Relaxed structures from a DFT study of Zr on In's site next to interstitial O in In2O3 (Ia-3)

They can include metastable forms and reference structures, such as a clean host or a free molecule. Learned potentials proposed many of the starting structures, and made any amorphous part.

A periodic cell (In63O97Zr, charge -1), relaxed in DD-r2SCAN (23.2% exact exchange):
161
Lattice="-10.079 0 10.079 -10.079 0 -10.079 0 -10.079 -10.079" pbc="T T T"
In -10.406 -10.057 -17.65
O -8.895 -8.995 -16.645
O -11.635 -8.879 -16.222
In -10.087 -7.558 -15.443
In -7.544 -9.75 -15.097
O -13.565 -8.877 -13.999
O -8.977 -8.52 -13.917
O -11.198 -6.594 -13.921
O -6.226 -8.979 -13.533
In -14.782 -10.073 -12.586
In -9.755 -10.067 -12.598
In -7.554 -7.562 -12.59
In -12.614 -7.543 -12.584
In -10.423 -5.034 -12.603
O -11.28 -8.96 -11.633
O -8.89 -6.137 -11.638
O -14.018 -8.519 -11.256
O -3.932 -8.521 -11.264
O -6.141 -6.593 -11.265
O -11.174 -3.47 -11.278
O -8.531 -8.874 -11.179
O -11.63 -6.222 -11.182
In -10.079 -7.553 -10.415
In -12.598 -9.729 -10.071
In -2.522 -9.747 -10.086
In -7.551 -5.384 -10.077
In -12.55 -4.67 -10.084
In -15.135 -7.603 -9.709
In -5.038 -7.56 -9.736
In -10.058 -2.518 -9.735
O -16.691 -8.958 -8.961
O -6.604 -8.843 -8.978
O -13.572 -6.168 -8.974
O -3.487 -6.23 -8.974
O -8.496 -3.85 -8.984
O -11.595 -1.159 -8.974
O -11.19 -8.509 -8.884
O -1.088 -8.493 -8.889
O -8.971 -6.596 -8.89
O -13.8 -3.406 -8.873
O -13.922 -8.973 -8.51
O -3.835 -8.968 -8.516
O -6.228 -6.141 -8.519
O -11.198 -3.921 -8.515
O -8.878 -1.107 -8.518
O -16.162 -6.425 -8.266
Zr -14.869 -4.907 -7.72
In -7.556 -7.559 -7.558
In -2.518 -7.552 -7.561
In -9.718 -5.046 -7.558
In -4.697 -5.04 -7.566
In -7.552 -2.529 -7.565
In -5.367 -10.065 -7.546
In -17.658 -7.618 -7.52
In -12.617 -7.541 -7.55
In -12.526 -2.482 -7.527
O -8.887 -8.973 -6.594
O -11.268 -6.145 -6.598
O -1.199 -6.141 -6.591
O -6.231 -3.948 -6.625
O -13.908 -1.088 -6.565
O -16.268 -4.011 -6.435
O -14.038 -6.548 -6.253
O -16.216 -8.582 -6.185
O -6.147 -8.532 -6.218
O -3.941 -6.6 -6.223
O -13.596 -3.853 -6.201
O -8.975 -3.481 -6.244
O -11.157 -1.526 -6.218
O -11.637 -8.891 -6.15
O -18.63 -6.245 -6.121
O -8.518 -6.236 -6.144
O -3.485 -3.854 -6.148
O -6.601 -1.207 -6.147
In -10.083 -7.563 -5.376
In -5.034 -2.52 -5.4
In -15.124 -2.506 -5.343
In -7.554 -9.766 -5.052
In -12.625 -5.376 -5.06
In -7.558 -4.696 -5.052
In -2.529 -5.376 -5.036
In -17.662 -4.715 -5.01
In -12.597 -0.32 -5.026
In -15.112 -7.556 -4.712
In -5.049 -7.56 -4.691
In -10.094 -2.532 -4.708
O -11.672 -3.846 -3.953
O -8.553 -1.18 -3.961
O -13.565 -8.892 -3.928
O -8.967 -8.525 -3.853
O -11.195 -6.592 -3.857
O -16.679 -6.239 -3.923
O -6.606 -6.238 -3.929
O -1.565 -3.845 -3.932
O -6.152 -3.475 -3.928
O -3.933 -1.558 -3.855
O -16.221 -3.47 -3.801
O -14.015 -1.544 -3.832
O -6.234 -8.973 -3.473
O -13.933 -6.147 -3.485
O -3.862 -6.138 -3.478
O -18.979 -3.928 -3.482
O -8.928 -3.936 -3.532
O -11.28 -1.101 -3.483
In -7.587 -2.485 -2.585
In -9.741 -10.073 -2.524
In -12.599 -7.561 -2.519
In -7.563 -7.546 -2.493
In -15.461 -5.042 -2.517
In -10.418 -5.043 -2.522
In -5.406 -5.029 -2.542
In -17.639 -2.52 -2.513
In -12.605 -2.519 -2.518
In -2.544 -2.514 -2.502
In -4.706 -0.025 -2.491
O -11.263 -8.966 -1.551
O -8.893 -6.142 -1.552
O -13.932 -3.935 -1.556
O -16.306 -1.107 -1.555
O -6.248 -1.13 -1.554
O -3.88 -3.944 -1.531
O -6.728 -3.881 -1.357
O -11.199 -3.479 -1.204
O -19.051 -1.558 -1.194
O -9.003 -1.526 -1.212
O -8.521 -8.897 -1.106
O -6.151 -6.587 -1.121
O -11.64 -6.226 -1.105
O -16.678 -3.852 -1.099
O -13.56 -1.184 -1.096
O -3.501 -1.204 -1.089
In -10.05 -7.532 -0.333
In -5.144 -2.64 -0.277
In -15.121 -2.526 -0.343
In -12.604 -4.699 -0.001
In -17.64 -0.359 -0.004
In -7.559 -0.321 -0.001
In -7.485 -5.289 0.052
In -10.11 -2.492 0.323
O -6.087 -4.05 1.08
O -8.692 -3.85 1.061
O -11.641 -1.177 1.111
O -8.9 -6.583 1.196
O -14.026 -3.482 1.187
O -16.216 -1.579 1.19
O -6.106 -1.418 1.177
O -8.866 -1.118 1.546
O -11.327 -3.943 1.568
In -7.442 -2.65 2.381
In -9.757 -5.035 2.515
In -12.605 -2.522 2.518
In -15.464 -0.017 2.523
In -10.397 -0.01 2.515
O -13.923 -1.107 3.479
O -8.935 -3.49 3.823
O -11.183 -1.558 3.846
O -6.59 -1.233 3.909
In -12.596 -0.34 5.046
In -10.067 -2.523 5.355
O -8.521 -1.193 6.145
O -11.265 -1.112 6.595

A periodic cell (In63O97Zr, charge +2, net moment 1 μB), relaxed in r2SCAN:
161
Lattice="-10.1569 0 10.1569 -10.1569 0 -10.1569 0 -10.1569 -10.1569" pbc="T T T"
O -9.007 -9.11 -16.747
O -11.739 -8.952 -16.354
In -10.185 -7.622 -15.552
In -7.601 -9.819 -15.204
O -13.665 -8.954 -14.117
O -9.039 -8.576 -14.03
O -11.281 -6.636 -14.028
O -6.272 -9.033 -13.663
In -4.732 -10.155 -12.698
In -9.812 -10.147 -12.69
In -12.685 -7.617 -12.706
In -7.618 -7.613 -12.687
In -10.5 -5.076 -12.692
O -11.351 -9.034 -11.726
O -8.963 -6.186 -11.722
O -14.106 -8.601 -11.381
O -3.966 -8.59 -11.357
O -6.192 -6.644 -11.357
O -11.271 -3.508 -11.353
O -8.585 -8.951 -11.267
O -11.738 -6.284 -11.252
In -10.146 -7.613 -10.495
In -12.673 -9.824 -10.168
In -2.545 -9.806 -10.161
In -7.615 -5.418 -10.154
In -12.672 -4.731 -10.17
In -15.205 -7.698 -9.873
In -5.081 -7.618 -9.813
In -10.14 -2.542 -9.819
O -16.808 -8.922 -9.052
O -11.711 -1.188 -9.059
O -6.64 -8.972 -9.035
O -11.28 -8.581 -8.962
O -1.101 -8.573 -8.951
O -9.041 -6.643 -8.95
O -3.515 -6.278 -9.035
O -13.776 -6.228 -9.025
O -8.584 -3.873 -9.038
O -14.089 -3.496 -8.888
O -16.451 -5.224 -8.825
O -14.038 -9.024 -8.594
O -3.872 -9.048 -8.587
O -6.279 -6.199 -8.588
O -11.365 -3.963 -8.578
O -8.953 -1.101 -8.591
O -16.287 -6.373 -8.101
In -5.417 -10.154 -7.621
In -17.942 -7.772 -7.622
In -12.68 -7.634 -7.621
In -7.614 -7.618 -7.616
In -2.549 -7.61 -7.613
In -9.803 -5.076 -7.611
In -4.744 -5.077 -7.615
In -12.64 -2.475 -7.612
In -7.618 -2.532 -7.609
In -10.52 -0.006 -7.627
Zr -14.724 -4.96 -7.524
O -8.958 -9.04 -6.65
O -11.368 -6.192 -6.658
O -1.193 -6.193 -6.643
O -16.345 -3.991 -6.646
O -6.284 -3.961 -6.646
O -14.034 -1.122 -6.637
O -16.372 -8.572 -6.294
O -6.193 -8.596 -6.268
O -14.107 -6.578 -6.293
O -3.966 -6.641 -6.264
O -9.045 -3.506 -6.27
O -11.261 -1.553 -6.263
O -11.73 -8.959 -6.195
O -18.752 -6.306 -6.231
O -8.586 -6.277 -6.18
O -13.628 -3.86 -6.161
O -3.513 -3.877 -6.193
O -6.642 -1.189 -6.189
In -10.145 -7.627 -5.423
In -15.247 -2.472 -5.379
In -5.076 -2.541 -5.422
In -7.622 -9.818 -5.085
In -2.55 -5.412 -5.074
In -17.791 -4.764 -5.073
In -7.618 -4.737 -5.064
In -12.683 -0.328 -5.062
In -12.65 -5.441 -5.034
In -15.245 -7.618 -4.743
In -5.078 -7.615 -4.73
In -10.146 -2.533 -4.726
O -13.674 -8.952 -3.982
O -16.804 -6.277 -3.97
O -11.732 -3.868 -3.967
O -1.574 -3.88 -3.955
O -8.59 -1.188 -3.962
O -9.039 -8.605 -3.882
O -11.27 -6.667 -3.882
O -6.649 -6.281 -3.912
O -16.358 -3.517 -3.91
O -6.188 -3.512 -3.885
O -14.106 -1.563 -3.868
O -3.963 -1.571 -3.873
O -6.269 -9.051 -3.507
O -14.04 -6.198 -3.528
O -3.886 -6.189 -3.485
O -19.119 -3.973 -3.522
O -8.962 -3.958 -3.494
O -11.35 -1.115 -3.502
In -10.542 -5.066 -2.564
In -7.61 -2.504 -2.566
In -7.607 -7.659 -2.54
In -12.707 -7.629 -2.54
In -15.575 -5.082 -2.539
In -5.421 -5.074 -2.526
In -17.778 -2.546 -2.547
In -12.69 -2.532 -2.524
In -2.54 -2.535 -2.536
In -14.888 -0.011 -2.545
O -9.028 -6.254 -1.673
O -11.362 -9.054 -1.576
O -14.038 -3.961 -1.577
O -16.431 -1.121 -1.577
O -6.272 -1.103 -1.563
O -3.894 -3.96 -1.517
O -6.67 -3.852 -1.164
O -11.276 -3.513 -1.195
O -19.196 -1.577 -1.207
O -9.043 -1.561 -1.199
O -8.587 -8.97 -1.112
O -6.252 -6.623 -1.079
O -11.738 -6.278 -1.121
O -16.807 -3.88 -1.13
O -13.664 -1.195 -1.109
O -3.509 -1.205 -1.103
In -10.18 -7.643 -0.365
In -15.238 -2.541 -0.342
In -5.08 -2.53 -0.343
In -7.85 -5.314 -0.226
In -12.709 -4.74 0.002
In -17.772 -0.357 -0.012
In -7.62 -0.34 -0.002
In -10.188 -2.505 0.337
O -8.975 -6.633 1.139
O -8.645 -3.854 1.089
O -11.733 -1.19 1.128
O -14.128 -3.507 1.198
O -6.191 -1.601 1.204
O -16.349 -1.543 1.198
O -11.365 -3.964 1.57
O -8.958 -1.105 1.57
In -9.824 -5.082 2.53
In -12.703 -2.544 2.544
In -7.631 -2.531 2.528
In -10.498 -0.001 2.548
In -15.573 0 2.553
O -14.031 -1.108 3.51
O -8.996 -3.53 3.87
O -11.262 -1.581 3.879
O -6.652 -1.211 3.951
In -12.692 -0.35 5.083
In -10.154 -2.548 5.416
O -8.582 -1.211 6.183
O -11.354 -1.122 6.644
In -9.816 -0.013 7.609

A periodic cell (In63O97Zr, charge -1), relaxed in r2SCAN:
161
Lattice="-10.1569 0 10.1569 -10.1569 0 -10.1569 0 -10.1569 -10.1569" pbc="T T T"
In -10.487 -10.135 -17.787
O -8.965 -9.063 -16.774
O -11.726 -8.949 -16.349
In -10.165 -7.616 -15.564
In -7.602 -9.825 -15.214
O -13.668 -8.948 -14.105
O -9.044 -8.585 -14.026
O -11.286 -6.646 -14.03
O -6.272 -9.045 -13.637
In -14.895 -10.151 -12.684
In -9.829 -10.145 -12.695
In -12.711 -7.602 -12.682
In -7.613 -7.62 -12.688
In -10.505 -5.073 -12.701
O -11.366 -9.028 -11.725
O -8.96 -6.186 -11.73
O -6.19 -6.646 -11.351
O -11.261 -3.495 -11.363
O -8.595 -8.944 -11.267
O -14.125 -8.583 -11.342
O -3.96 -8.586 -11.349
O -11.721 -6.269 -11.27
In -10.157 -7.611 -10.497
In -2.541 -9.822 -10.163
In -7.609 -5.426 -10.156
In -12.647 -4.708 -10.161
In -12.695 -9.803 -10.149
In -15.251 -7.66 -9.783
In -5.077 -7.619 -9.81
In -10.135 -2.538 -9.81
O -8.561 -3.882 -9.052
O -16.821 -9.026 -9.03
O -6.656 -8.914 -9.045
O -11.279 -8.572 -8.953
O -1.099 -8.558 -8.96
O -9.038 -6.648 -8.96
O -3.512 -6.277 -9.041
O -13.679 -6.213 -9.041
O -11.686 -1.168 -9.042
O -13.909 -3.432 -8.939
O -14.031 -9.041 -8.574
O -3.867 -9.037 -8.58
O -6.274 -6.191 -8.584
O -11.284 -3.95 -8.58
O -8.948 -1.117 -8.583
O -16.284 -6.474 -8.325
Zr -14.983 -4.942 -7.782
In -5.41 -10.143 -7.603
In -17.794 -7.676 -7.578
In -12.716 -7.597 -7.608
In -7.615 -7.618 -7.617
In -2.538 -7.611 -7.619
In -9.793 -5.086 -7.617
In -4.733 -5.08 -7.624
In -12.622 -2.502 -7.583
In -7.61 -2.549 -7.624
O -11.354 -6.194 -6.65
O -6.278 -3.977 -6.678
O -8.957 -9.041 -6.645
O -1.207 -6.191 -6.643
O -14.018 -1.1 -6.617
O -16.393 -4.041 -6.492
O -6.196 -8.597 -6.264
O -3.97 -6.653 -6.27
O -14.15 -6.596 -6.302
O -13.703 -3.887 -6.253
O -9.042 -3.507 -6.291
O -11.245 -1.538 -6.265
O -11.729 -8.961 -6.199
O -16.344 -8.647 -6.233
O -18.771 -6.291 -6.171
O -8.583 -6.283 -6.193
O -3.51 -3.885 -6.197
O -6.654 -1.215 -6.197
In -10.162 -7.621 -5.418
In -15.24 -2.526 -5.386
In -5.073 -2.54 -5.443
In -7.613 -9.84 -5.09
In -12.724 -5.417 -5.099
In -2.548 -5.419 -5.075
In -7.616 -4.732 -5.092
In -12.694 -0.324 -5.065
In -17.798 -4.749 -5.05
In -15.228 -7.614 -4.749
In -5.088 -7.618 -4.726
In -10.173 -2.552 -4.744
O -13.669 -8.963 -3.957
O -16.809 -6.285 -3.953
O -6.658 -6.285 -3.958
O -11.763 -3.878 -3.982
O -1.579 -3.876 -3.96
O -6.2 -3.5 -3.959
O -8.619 -1.187 -3.99
O -9.034 -8.588 -3.884
O -11.284 -6.644 -3.888
O -14.121 -1.558 -3.863
O -3.962 -1.571 -3.885
O -16.349 -3.496 -3.835
O -8.998 -3.965 -3.557
O -6.281 -9.04 -3.498
O -14.043 -6.196 -3.51
O -3.893 -6.188 -3.504
O -19.128 -3.956 -3.507
O -11.365 -1.112 -3.508
In -5.447 -5.068 -2.562
In -7.645 -2.504 -2.606
In -9.816 -10.15 -2.544
In -12.696 -7.62 -2.538
In -7.621 -7.603 -2.512
In -15.581 -5.081 -2.537
In -10.499 -5.082 -2.542
In -17.775 -2.539 -2.533
In -12.702 -2.539 -2.537
In -2.564 -2.533 -2.521
In -4.742 -0.025 -2.51
O -11.349 -9.034 -1.564
O -8.962 -6.189 -1.562
O -14.041 -3.964 -1.57
O -16.43 -1.117 -1.568
O -6.296 -1.139 -1.566
O -3.91 -3.974 -1.542
O -6.781 -3.911 -1.369
O -11.286 -3.505 -1.212
O -19.197 -1.571 -1.202
O -9.07 -1.54 -1.219
O -8.586 -8.966 -1.116
O -6.199 -6.638 -1.129
O -11.731 -6.272 -1.116
O -16.808 -3.883 -1.111
O -13.664 -1.192 -1.106
O -3.53 -1.213 -1.097
In -10.128 -7.59 -0.336
In -5.183 -2.66 -0.281
In -15.238 -2.546 -0.346
In -12.701 -4.734 -0.001
In -17.776 -0.361 -0.004
In -7.618 -0.325 -0.001
In -7.543 -5.332 0.052
In -10.188 -2.511 0.327
O -6.127 -4.089 1.08
O -8.754 -3.88 1.072
O -11.733 -1.184 1.122
O -8.968 -6.636 1.205
O -14.132 -3.508 1.195
O -16.342 -1.592 1.197
O -6.156 -1.434 1.187
O -11.411 -3.97 1.58
O -8.937 -1.128 1.56
In -7.501 -2.668 2.403
In -9.831 -5.074 2.535
In -12.702 -2.541 2.538
In -15.584 -0.017 2.542
In -10.479 -0.008 2.535
O -14.033 -1.117 3.505
O -9.003 -3.515 3.855
O -11.272 -1.57 3.878
O -6.643 -1.241 3.938
In -12.693 -0.343 5.086
In -10.146 -2.543 5.398
O -8.587 -1.2 6.195
O -11.351 -1.123 6.649
